Computed values

We ran r2SCAN meta-GGA on Sc4CaP4 in I4/mmm and found that its theoretical density is 2.97 g/cm^3, its decomposition energy ΔEd (compound minus competing phases) is 37 meV/atom, its energy of cohesion is 5.02 eV/atom and its density of states at the Fermi energy is 0.29 per eV per atom. We ran r2SCAN+rVV10 on AlNaS2 in C2/c and found that its volume is 21.1 Å³/atom. We ran r2SCAN+rVV10 on CaSbS2Br in Pnma and found that its dn_avg/dP is 33.98 10⁻³ per GPa, its max. stress optical coefficient (SOC) is 43.9 per TPa, its maximum acousto-optical figure of merit n⁶p²/(ρv³) for longitudinal sound waves is 75.43 10⁻¹⁵ s³/kg and its largest Brillouin scattering figure of merit n⁷p²/ρv is 3059 10⁻⁹ m² s/kg. We ran HSE06 with spin-orbit coupling on In3Se2Cl5 in P3 and found that its energy gap Eg from the HSE06 hybrid functional with spin–orbit interaction is 3.11 eV, its valence-band-edge spin splitting calculated with HSE06 is 33 meV, its Rashba parameter at the valence band maximum (HSE06) is 0.12 eV Å, its fraction of the valence-band-edge spin texture along a single axis (HSE06) is 100 %, its overall uniaxial spin fraction at the valence band maximum in HSE06 is 100 % and its conduction-band-edge spin splitting calculated with HSE06 is 3 meV.